Calculated properties

According to r2SCAN+rVV10, a C atom (bonded to 3 H and Ga, and to Co of the surface) of intact adsorbed GaMe3 on clean Co(0001) (surface coverage 1.19 nm⁻²) (remark: at best metastable, as a reacted form is lower) has a smallest bonded C–H distance of 1.09 Å, a largest bonded C–H distance of 1.12 Å, a bond distance R(C–Ga) of 2.07 Å, a d(C–Co_surf) of 2.34 Å and a height above the topmost non-hydrogen atom of the adsorbate-free surface of 2.5 Å. At the ωB97M-V//ωB97X-D3(BJ) level, cleavage of the VCl$_{3}$–NiPr$_{2}$ bond in gas-phase VCl$_{3}$(NiPr$_{2}$) (remark: not checked against measurements) shows a D_0 of 2.64 eV.